Calculated properties

Calculations on Cu(BF4)F (space group C2/c) with r2SCAN+U+rVV10 yield a calculated electronic band gap of 3.45 eV.

Calculations on Na2Hf3O6(O2) (space group C2/m) with hybrid DFT (HSE06) yield a calculated electronic band gap of 4.21 eV.

With hybrid DFT (HSE06), we obtain for tetragonal NdTeCl (space group P4/nmm) (remark: 4f levels left out) a calculated electronic band gap of 1.00 eV.

With hybrid DFT (HSE06), we obtain for ScGa7N8 (space group Cm) a calculated electronic band gap of 3.38 eV.

Calculations on strontianite (SrCO3) (space group Pnma) with hybrid DFT (HSE06) yield a calculated electronic band gap of 6.44 eV.

Calculations on Ti2O3F2 (space group C2) with hybrid DFT (HSE06) yield a calculated electronic band gap of 4.24 eV.

With hybrid DFT (HSE06), we obtain for rhombohedral Li$_3$Hf$_3$Ta$_2$Co$_5$Ge$_5$ (space group R3m) a calculated electronic band gap of 1.72 eV.

Calculations on monoclinic Bi$_2$Ge$_4$Se$_7$ (space group Cm) with hybrid DFT (HSE06) yield a calculated electronic band gap of 0.51 eV.